DFT results

formula; space group; method; cell volume per atom [A^3/atom]
HgK2S3SeSi; Cm, #8; MACE-MPA-0 (machine-learned potential); 28.0